Calculated properties

According to r2SCAN+rVV10, polar orthorhombic (Pca21) ZrO2 with Ce on 6.25% of the cation sites ((111) film at +1% biaxial strain, one quasi-random Zr30Ce2O64 cell, single domain, axis 1 the long one and 3 along the polarization as counted from fluorite) (remark: not checked against measurements) has an elastic modulus C44 of 82 GPa, an elastic modulus C55 of 76 GPa and an elastic modulus C66 of 111 GPa.
According to r2SCAN meta-GGA, polar orthorhombic HfO2 with Ti substituting for 6.25% of the cations ((111) layer strained biaxially by +2%, random alloy modelled by a single Hf30Ti2O64 SQS, no domain walls, long axis as 1 and polarization direction as 3, fluorite taken as the nonpolar reference) (remark: not checked against measurements) has an elastic modulus C44 of 86 GPa, an elastic modulus C55 of 47 GPa and an elastic modulus C66 of 105 GPa.
At the DFT (PBEsol) level, polar orthorhombic (Pca21) Hf0.5Zr0.5O2 with La on 6.25% of the cation sites and compensating vacancies on 1.56% of the O sites ((111) layer strained biaxially by 0%, random alloy modelled by a single Hf15Zr15La2O63 SQS, no domain walls, long axis as 1 and polarization direction as 3, fluorite taken as the nonpolar reference) (remark: not checked against measurements) shows an elastic modulus C44 of 81 GPa, an elastic modulus C55 of 75 GPa and an elastic modulus C66 of 107 GPa.
At the DFT (PBEsol) level, polar orthorhombic Hf0.5Zr0.5O2 (space group Pca2₁) ((001) layer strained biaxially by +3%, random alloy modelled by a single Hf16Zr16O64 SQS, no domain walls, long axis as 1 and polarization direction as 3, fluorite taken as the nonpolar reference) (remark: not checked against measurements) shows an elastic modulus C44 of 79 GPa, an elastic modulus C55 of 53 GPa and an elastic modulus C66 of 88 GPa.
At the r2SCAN meta-GGA level, polar orthorhombic (Pca21) HfO2 with Gd on 6.25% of the cation sites and compensating vacancies on 1.56% of the O sites ((001) film at +1% biaxial strain, one quasi-random Hf30Gd2O63 cell, single domain, axis 1 the long one and 3 along the polarization as counted from fluorite) (remark: not checked against measurements) shows an elastic modulus C44 of 87 GPa, an elastic modulus C55 of 70 GPa and an elastic modulus C66 of 108 GPa.
According to DFT (PBEsol), Mo-doped polar orthorhombic (Pca2_1) Hf0.5Zr0.5O2 with Mo on 12.5% of the cation sites and compensating vacancies on 6.25% of the cation sites (cell and ions relaxed to zero stress, single Zr14Hf12Mo4O64 SQS cell, single-domain state, 1 along the long axis, 3 along P measured from the fluorite phase) (remark: not checked against measurements) has an elastic modulus C44 of 58 GPa, an elastic modulus C55 of 25 GPa and an elastic modulus C66 of 68 GPa.
At the DFT-LDA level, polar orthorhombic (Pca21) HfO2 with Sr on 3.12% of the cation sites and compensating vacancies on 1.56% of the O sites ((001) layer strained biaxially by 0%, random alloy modelled by a single Hf31SrO63 SQS, no domain walls, long axis as 1 and polarization direction as 3, fluorite taken as the nonpolar reference) (remark: not checked against measurements) shows an elastic modulus C44 of 93 GPa, an elastic modulus C55 of 93 GPa and an elastic modulus C66 of 129 GPa.
According to DFT-LDA, polar orthorhombic (Pca21) ZrO2 with Ca on 3.12% of the cation sites and Mo on 3.12% of the cation sites (cell and ions relaxed to zero stress, single Zr30CaMoO64 SQS cell, single-domain state, 1 along the long axis, 3 along P measured from the fluorite phase) (remark: not checked against measurements) has an elastic modulus C44 of 83 GPa, an elastic modulus C55 of 89 GPa and an elastic modulus C66 of 124 GPa.